Computed values

1. rhombohedral BaCa3I8 in R-3m: r2SCAN+rVV10 exfoliation energy 9.5 meV/Å², exfoliation energy 59 meV/atom, layer ionisation energy 7.07 eV, layer electron affinity 2.79 eV
2. tetragonal CaBiS2F in P4/nmm: r2SCAN+rVV10 exfoliation energy 34.4 meV/Å², exfoliation energy 53 meV/atom, layer ionisation energy 5.03 eV, layer electron affinity 4.05 eV
3. monoclinic FeVCl6 in C2/c: r2SCAN+U+rVV10 exfoliation energy 12.4 meV/Å², exfoliation energy 50 meV/atom, layer ionisation energy 7.35 eV, layer electron affinity 5.97 eV
4. monoclinic PtSeS in C2/m: r2SCAN+rVV10 exfoliation energy 19.4 meV/Å², exfoliation energy 73 meV/atom, exfoliation energy from a better stacking 21.0 meV/Å²
5. monoclinic Mg3Ga2Cl8 in C2/m: r2SCAN+rVV10 exfoliation energy 11.3 meV/Å², exfoliation energy 41 meV/atom, exfoliation energy without relaxing the layer 13.9 meV/Å², layer ionisation energy 6.51 eV
6. BaSrIrSi in R3m: r2SCAN+rVV10 exfoliation energy 46.1 meV/Å², exfoliation energy 174 meV/atom, layer states at Fermi level 0.84 per eV per atom, layer step in vacuum level 0.06 eV, layer net moment 0.38 μB per formula unit
7. monoclinic CrPSe3S in C2/m: r2SCAN+rVV10 exfoliation energy 16.8 meV/Å², exfoliation energy 60 meV/atom, layer ionisation energy 5.66 eV, layer electron affinity 4.90 eV
8. PbAc2Br8 in C2/m: r2SCAN+rVV10 exfoliation energy 11.7 meV/Å², exfoliation energy 64 meV/atom, layer ionisation energy 7.05 eV
9. monoclinic UOI in C2/m: r2SCAN+rVV10 exfoliation energy 13.0 meV/Å², exfoliation energy 35 meV/atom, layer ionisation energy 4.29 eV
10. triclinic CrTa2F12 in P-1: r2SCAN+U+rVV10 exfoliation energy 17.3 meV/Å², exfoliation energy 28 meV/atom, layer ionisation energy 6.11 eV
11. tetragonal MgBi2 in I4/mmm: r2SCAN+rVV10 exfoliation energy 33.6 meV/Å², exfoliation energy 160 meV/atom, layer states at Fermi level 0.45 per eV per atom, layer work function 3.66 eV, layer thickness between outermost nuclei 3.01 Å
12. hexagonal vanadium disulfide in P63/mmc: r2SCAN+rVV10 exfoliation energy 21.7 meV/Å², exfoliation energy 63 meV/atom, layer ionisation energy 6.30 eV, layer electron affinity 5.82 eV
13. rhombohedral PaOTeI in R3m: r2SCAN+rVV10 exfoliation energy 20.7 meV/Å², exfoliation energy 69 meV/atom, layer step in vacuum level 0.26 eV, layer thickness between outermost nuclei 4.54 Å
14. monoclinic Nb2TeS3 in Pm: r2SCAN+rVV10 exfoliation energy 21.7 meV/Å², exfoliation energy 73 meV/atom, exfoliation energy from a better stacking 22.1 meV/Å², layer step in vacuum level 0.51 eV
15. NaBrF6 in C2/m: r2SCAN+rVV10 exfoliation energy 13.1 meV/Å², exfoliation energy 44 meV/atom, layer ionisation energy 9.06 eV, layer electron affinity 4.73 eV
16. triclinic C26H38CuN4O8 in P1: r2SCAN+rVV10 exfoliation energy 19.0 meV/Å², exfoliation energy 26 meV/atom, layer step in vacuum level 2.26 eV, layer net moment 1 μB per formula unit
17. monoclinic BaSr3Pt2 in C2/m: r2SCAN+rVV10 exfoliation energy 39.2 meV/Å², exfoliation energy 221 meV/atom, layer states at Fermi level 0.72 per eV per atom, layer work function 2.66 eV, layer net moment 0.62 μB per formula unit
18. BaSrRhCu in R3m: r2SCAN+rVV10 exfoliation energy 41.5 meV/Å², exfoliation energy 166 meV/atom, layer states at Fermi level 0.84 per eV per atom, layer step in vacuum level 0.05 eV, layer net moment 0.58 μB per formula unit
19. GaSnBiTe in R3m: r2SCAN+rVV10 exfoliation energy 17.4 meV/Å², exfoliation energy 70 meV/atom, exfoliation energy from a better stacking 17.8 meV/Å², layer step in vacuum level 0.33 eV
20. monoclinic LiMnI3 in C2/m: r2SCAN+U+rVV10 exfoliation energy 12.9 meV/Å², exfoliation energy 39 meV/atom, layer ionisation energy 6.73 eV
21. monoclinic ZrTaSe4 in P2/m: r2SCAN+rVV10 exfoliation energy 21.9 meV/Å², exfoliation energy 83 meV/atom, layer states at Fermi level 0.35 per eV per atom, layer work function 5.01 eV, layer thickness between outermost nuclei 3.24 Å
22. monoclinic Pu3Br7F in Cm: r2SCAN+rVV10 exfoliation energy 9.3 meV/Å², exfoliation energy 51 meV/atom, exfoliation energy from a better stacking 10.9 meV/Å², layer step in vacuum level 0.23 eV
23. orthorhombic LiSb2F7 in Pnma: r2SCAN+rVV10 exfoliation energy 53.2 meV/Å², exfoliation energy 105 meV/atom, exfoliation energy without relaxing the layer 68.8 meV/Å²
24. rhombohedral Ca2NiSi in R3m: r2SCAN+rVV10 exfoliation energy 52.6 meV/Å², exfoliation energy 181 meV/atom, layer work function 2.99 eV, layer thickness between outermost nuclei 3.59 Å, layer strain when freed 2.0 %